First-principles data

1. amorphous InGaZnO4 of low density (5.24 g/cm³), O atom (of a hydroxyl; neighbours Zn at 1.97 Å (which has 4 O), In at 2.22 Å (5 O), In at 2.46 Å (3 O); H at 0.975 Å; 0.97 Å from the defect) at interstitial H (charge -1; as a hydroxyl; nearest metals Zn at 2.5 Å, In at 2.5 Å, In at 2.6 Å, Zn at 2.6 Å and In at 3.6 Å): LAK ΔSCF on r2SCAN geometries (remark: a learned potential made the glass; metals trap two of the electrons, and in HSE06 such forms are almost never as stable as charge +1; includes a lasting rearrangement of the glass; without the cell's charged background, about 0.2 eV higher per unit of positive charge) core-level O 1s binding-energy shift (relative to its element's mean in the defect-free film) 1.18 eV